Crystal, Case, Method, Remark, Result
Co segregated to the coincidence interface between Ru(0001) and Si-terminated 3C-SiC(111), "minimum-energy site, areal solute density 1/0.76 nm⁻², commensurate 4:3 surface cells, θ = 30°, ε(SiC) = 1.4%, 1.4%", r2SCAN meta-GGA, "an idealized interface, with no sites tried inside the SiC", minimum Co-Si distance from the solute 2.42 Å; minimum Co-Ru distance from the solute 2.55 Å; Bader partial charge of the Co impurity atom 0.10 e; Hirshfeld spin moment of the Co solute 1.64 μB; Voronoi cell volume of the Co solute 14.0 Å3
Ru(0001)/β-Si3N4(0001) CSL heterointerface containing Co, "minimum-energy site, areal solute density 1/1.58 nm⁻², commensurate 25:3 surface cells, θ = 30°, ε(Si3N4) = 2.6%, 2.6%", r2SCAN meta-GGA, "an idealized interface, with no sites tried inside the Si3N4", minimum Co-Si distance from the solute 2.21 Å; minimum Co-Ru distance from the solute 2.46 Å; minimum Co-N distance from the solute 3.03 Å; Bader partial charge of the Co impurity atom -0.20 e; Hirshfeld spin moment of the Co solute 0.76 μB; Voronoi cell volume of the Co solute 12.6 Å3